First-principles data

According to PBEsol, europium hydride chloride (#129) has a f-electron excitation energy to the unoccupied bands in the Hubbard-I approximation of 2.3 eV.

According to r2SCAN+rVV10, Sr$_2$Cu$_3$O$_5$ (#65) has a ΔH$_f$ of -1.75 eV atom⁻¹.

At the HSE06 level, K$_2$Cu$_2$GeS$_4$ (#1) shows a volume per atom of 22.4 Å³/atom.

At the r2SCANh level, BeIn$_2$S$_4$ (#62) shows a computed band gap E$_g$ of 2.28 eV.

At the PBEsol+DMFT at 600 K with a fixed double counting, paramagnetic level, CsCo2Bi2 (I4/mmm) (double counting: fixed, kelvin: 600) shows a DMFT spectral gap in the paramagnetic state of 0.0 eV, a mass enhancement m*/m from DFT+DMFT of 3.0, a DMFT-calculated electronic heat capacity coefficient per f.u. of 53.0 mJ/(mol K²), a largest long-time local moment (z component, paramagnetic DMFT) of 1.0 Bohr magnetons and a maximum root-mean-square z component of the instantaneous local moment in DMFT of 1.66 Bohr magnetons.

According to r²SCAN, Ta$_4$C$_2$N (#194) has a ΔH$_f$ of -0.83 eV atom⁻¹.

At the r2SCAN+U level, Cs$_3$Ni$_2$O$_5$ (#12) shows a maximum local moment m$_{max}$ of 1.81 Bohr magnetons, a μ$_{0M}$ of 0.00 T and a min(E$_{non}$-FM) − E$_{FM}$ of -49 meV per magnetic atom.

At the HSE06 level, LuAP (#88) shows a volume per atom of 11.3 Å³/atom.